First-principles data

Task: estimate the DFT (LDA) result for the CuMnZn₂(110) surface in No. 123 (3.8 Å film).
Answer: magnetic moment per atom 0.94 Bohr magnetons per atom

Q: What does MACE-MPA-0+D3(BJ) (machine-learned potential) give for a neutral oxygen vacancy in t-HfO₂ (48-atom cell, O-rich)?
A: The ΔEf is 4.28 eV.

Q: What does DFT-PBEsol give for the CdSSe₂Zn₂(112̄0) surface in No. 156 (10.1 Å film)?
A: The γ_surf is 0.41 J/m².

Q: What does DFT-PBE give for the (100) surface of cristobalite-type BAsO4 in I-4 (4.6 Å film)?
A: The VBM depth below vacuum is 6.38 eV.

Task: estimate the SCAN result for HfN₂Nb in No. 187.
Answer: average DOS within approximately ±0.4 eV of the Fermi level 0.344 states/eV per atom

Q: What does DFT-PBE give for the ordered Sc₀.₅Al₀.₅N(112̄0) surface in No. 166 (4.6 Å film)?
A: The electron affinity is 3.41 eV.

Task: estimate the DFT-r2SCAN result for a neutral oxygen vacancy in rutile GeO₂ (48-atom cell).
Answer: average outward displacement of the defect's nearest neighbors -0.016 angstrom and largest displacement of a host atom 0.165 angstrom

Task: estimate the DFT-PBEsol result for ZnAl3C3 in R3m.
Answer: unit cell dimension a 3.379 angstrom, lattice parameter c 24.75 angstrom, density 3.712 g/cm^3, mean nearest-neighbour (NN) spacing 1.990 angstrom and minimum nearest-neighbour distance 1.969 angstrom